DFT results

O9 Te2 V2 in Fdd2, holes by r2SCAN+SOC => thermopower at 300 K for a doping level of 1e+18 cm⁻³ 687 uV/K, thermopower at 300 K for a doping level of 1e+19 cm⁻³ 489 uV/K, thermopower at 300 K for a doping level of 1e+20 cm⁻³ 292 uV/K, thermopower at 300 K for a doping level of 1e+21 cm⁻³ 107 uV/K
Ba3GdRu2O9 in P63/mmc by DFT-r2SCAN => square root of the c-axis mean-square displacement (MSD) of Ba at 298 K 0.108 Å, root mean square atomic displacement (Ba, ⊥ c, 298 K) 0.090 Å, square root of the c-axis mean-square displacement (MSD) of Gd at 298 K 0.060 Å, root mean square atomic displacement (Gd, ⊥ c, 298 K) 0.065 Å, square root of the c-axis mean-square displacement (MSD) of Ru at 298 K 0.059 Å, root mean square atomic displacement (Ru, ⊥ c, 298 K) 0.060 Å
ordered In$_{0.5}$Al$_{0.5}$Sb in P-4m2, electrons by HSE06+SOC => thermopower at 600 K for a doping level of 1e+18 cm⁻³ -457 uV/K, thermopower at 600 K for a doping level of 1e+19 cm⁻³ -274 uV/K, thermopower at 600 K for a doping level of 1e+20 cm⁻³ -143 uV/K, thermopower at 600 K for a doping level of 1e+21 cm⁻³ -71 uV/K
N3 W1 Y1 in P2$_1$/m, electrons by r2SCAN+SOC => thermopower at 900 K for a doping level of 1e+18 cm⁻³ -594 uV/K, thermopower at 900 K for a doping level of 1e+19 cm⁻³ -396 uV/K, thermopower at 900 K for a doping level of 1e+20 cm⁻³ -207 uV/K, thermopower at 900 K for a doping level of 1e+21 cm⁻³ -65 uV/K
perovskite bismuth indate in Pna2$_1$ by DFT-r2SCAN => percent expansion of the a axis for 1% volume expansion 0.05, per cent change in b-axis length for a unit-cell volume change of 1 per cent 0.26, percent change in lattice parameter c per 1% change in volume 0.69
Bi1 La3 Te3 in R-3, electrons by HSE06+SOC => thermopower at 900 K for a doping level of 1e+18 cm⁻³ -114 uV/K, thermopower at 900 K for a doping level of 1e+19 cm⁻³ -281 uV/K, thermopower at 900 K for a doping level of 1e+20 cm⁻³ -228 uV/K, thermopower at 900 K for a doping level of 1e+21 cm⁻³ -85 uV/K
Dy2 O1 S2 in P2$_1$/c, at 300 K by DFT-r2SCAN => κ$_L$ 3.8 W/m·K, lattice thermal conductivity without isotope scattering 3.8 W/m·K, κ$_L$ at 100 nm grain size 2.5 W/m·K, lattice heat diffusivity 2.0 mm²/s, isochoric volumetric heat capacity 1.92 MJ/(m³ K), C$_v$-weighted anharmonic phonon linewidth as % of frequency 1.5
Ba1 Bi1 F1 Mg1 in P4/nmm, at 600 K by r2SCAN+rVV10 => frequency at 50% cumulative lattice thermal conductivity for 100 nm grains 50 cm⁻¹, frequency at 90% cumulative lattice thermal conductivity for 100 nm grains 187 cm⁻¹